Calculated properties

With DFT-r2SCAN, we obtain for a neutral Va_Ca center (16-fold site) in Ca₃Ni₆Cu₂Al (C2/m, #12) (vs. pure elements, 36 atoms/cell) an E_f of 2.07 eV.